DFT results

HISS gives an O vacancy holding one H in amorphous In-Ga oxide (In:Ga = 3:1) (16 sampled sites that can trap electrons, Fermi level at the conduction band minimum) (remark: a learned potential made the glass; not checked against measurements) a proportion of sites with equilibrium charge state +1 of 94 % and a proportion of sites with equilibrium charge state -1 of 6 %. r2SCAN+rVV10 gives Ga- and Nb-codoped o-ZrO2 (Pca2₁), Ga at 3.12% and Nb at 3.12% of the cation sublattice (stress-free, one quasi-random Zr30GaNbO64 cell, uniform polarization reversal with the polar and spacer layers swapping roles) (remark: not checked against measurements; the band's highest image may be no saddle; another path to the same state is lower) a ferroelectric switching barrier of 86.7 meV per formula unit.